Calculated properties

Calculations on FeC₆Si₂N₆ (P-3m1) with RS-DDH yield a computed band gap Eg of 4.96 eV.